DFT results

Si0.5Ge0.5(100)-(2×1), with one Cl on each dimer atom, etch step (*Si)2GeCl2 + HCl(g) → (*Si)GeCl3 + *SiH (HCl breaking the Ge-Si back bond; once the site has reacted with 1 Cl2), at a site where one Ge atom starts bonded to Cl at 2.14, Cl at 2.24, Si at 2.37, Si at 2.46 Å, 1.22 nm² cell by r2SCAN+rVV10 (remark: includes the strain of a crowded layer; one random arrangement of the alloy) -> Ge-Cl separation at the saddle point (bond formed in the reaction) 2.54 Å, Si-H separation at the saddle point (bond formed in the reaction) 2.77 Å, chlorine-hydrogen distance in the transition-state geometry, for the bond that breaks 1.31 Å, germanium-silicon distance in the transition-state geometry, for the bond that breaks 3.91 Å, lower limit of the imaginary vibrational frequency at the transition state 294 cm⁻¹